DFT results

[DFT-PBEsol] ScGaAl2N4 in P3m1, -1.5% biaxial strain in the (0001) plane: strain along the (0001) plane normal = 1.077 %
[PET-OMat-S+D3(BJ) (machine-learned potential)] trigonal Ga4SSe3 in No. 156: formation enthalpy = -0.59 eV atom⁻¹
[PET-MAD-S 1.6 (machine-learned potential)] monoclinic Ge5Si7 in No. 8: formation enthalpy = 0.00 eV atom⁻¹
[DFT-r2SCAN] trigonal C2Mo3N4Zr3 in No. 164: calculated density = 7.626 g/cm³, mean NN distance = 2.245 Å, cell length a = 3.094 Å, c lattice constant = 16.85 Å, mean Zr-site bond distance (CN = 6) = 2.314 Å
[DFT (LDA)] rhombohedral tantalum niobium carbide TaNbC2 in No. 166: calculated density = 11.40 g/cm³, mean NN distance = 2.210 Å
[DFT-PBEsol] hexagonal zinc gallium oxide Zn4Ga2O7 in No. 194, -0.75% axial strain in the [11-20] direction: mean lateral strain ε_lat = 0.278 %
[DFT-r2SCAN] tetragonal AlCd2 intermetallic in No. 139, in the AlAu2 lattice (remark: doubtful): Fermi-surface average of v_F = 13.00 10⁵ m/s
[DFT-HSE06] half-Heusler BiNiSc, ε_biax = -2.4% in the (001) plane: calculated E_g^dir = 1.408 eV
[r2SCANh] monoclinic MnO6Se2 in No. 14, +3% axial strain in the [001] direction: net magnetization = 0.33 μB per atom
[PBE+D3(BJ)] trigonal Se, -3% axial strain in the [1-100] direction: lowest zone-center optical phonon frequency (negative if imaginary) = 127.2 cm^-1
[PW91] cubic iron bismuth oxide FeBiO3 in No. 221: net magnetization = 0.58 μB per atom [measured: FeBiO3 (perovskite): saturation moment per atom 0.01 μB (in a saturating field, 5 K, weak ferromagnetism of canted antiferromagnet, epitaxial film, SQUID magnetometry)]
[WC] monoclinic indium scandium aluminum nitride In2ScAlN4 in No. 8, +2% axial strain in the [100] direction: electron band mass = 0.18 m_0